* the reaction Si2H6* → SiH3SiH2* + H* on Mo(321) precovered with 7.2 Cl per nm², 1.11 nm² cell: harmonic transition-state theory on r2SCAN+rVV10//rev-vdW-DF2 (remark: the same calculation in rev-vdW-DF2 missed its lab check on clean surfaces' barriers; the layer rearranges into a higher form than its reference, and a lower one may exist) log10 of the reactive sticking coefficient at 300 °C, neglecting site blocking by the layer 0.0